Task: estimate the DFT-PBE result for the (11-20) surface of MnZnOTe (P3m1) (7.8 Å film).
Answer: surface energy -0.2 J/m2

Q: What does r2SCAN+D3(BJ) give for Zn substituting for Li in Li2Se (Immm) (under +0.5% of biaxial strain in the (110) plane, 6.25% Zn) (remark: doubtful)?
A: The net spin moment of the cell is 0.188 μB and the largest spin moment on one atom is 0.044 μB.

Q: What does DFT-PBE give for the (001) surface of ZnTa2O6 (C2) (5.8 Å film) (remark: doubtful: it includes the strain energy of another functional's geometry)?
A: The surface energy is 1.0 J/m2.

Q: What does DFT (LDA) give for the (10-10) surface of CrGeTe2 (P-3m1) (3.6 Å film)?
A: The net magnetic moment is 1.0 μB/atom.

Q: What does DFT-PBE give for Se_Cl (9-fold site) in BaSrF₂Cl₂ (#74) (1 in every 8 substituted)?
A: The net spin moment of the cell is 1 μB and the largest spin moment on one atom is 0.494 μB.

Task: estimate the DFT-PBE result for the (0001) face of Fe₂Ni (#164) (d_slab = 4.9 Å).
Answer: surface energy 2.1 J/m2

Q: What does PET-OMat-S (machine-learned potential) give for LaAc3 (Pm-3m)?
A: The formation energy is 0.0 eV/atom.

Q: What does DFT-PBEsol give for Pd_Pt in CoPt₂Cu (#47) (dopant: Pd, 6.25%)?
A: The density of states within about 0.4 eV of the Fermi level is 0.950 states/eV per atom, the spin polarisation near the Fermi level is -48.82 %, the net spin moment of the cell is 21.32 μB and the largest spin moment on one atom is 2.010 μB.

Q: What does MS2 give for a (101̄0)-oriented film of zinc (approx. thickness 11 Å, Pb instead of the outermost Zn)?
A: The density of states within about 0.2 eV of the Fermi level is 0.333 states/eV per atom.

Task: estimate the vdW-DF-C09 result for a free-standing 2D crystal of SnGeS₂Se₂ (#6) (layer count 1) (remark: doubtful).
Answer: ionization energy 5.9 eV

Task: estimate the DFT (r2SCAN) result for Al3BN4 (Cmc21).
Answer: lattice constant a 5.988 Å, lattice constant b 10.35 Å and lattice constant c 4.734 Å

Q: What does DFT-PBE give for P_C in diamond (carbon) (1 in every 54 substituted)?
A: The lattice constant a is 3.604 Å, the mean distance from the doped site to its 4 nearest neighbours is 1.709 Å and the change in volume per atom is 2.873 %.